crystal & symmetry & functional & result \\
\hline
Sr6Ag3Au & P21/m & DFT (r2SCAN) & nearest neighbours (Ag–Ag) 2.83 Å; nearest neighbours (Ag–Au) 3.06 Å; nearest neighbours (Sr–Ag) 3.20 Å; nearest neighbours (Sr–Au) 3.23 Å \\
Pb2Cu2Cl7 & C2/m & r2SCAN+rVV10 & nearest neighbours (Cu–Cl) 2.25 Å; nearest neighbours (Pb–Cl) 2.85 Å \\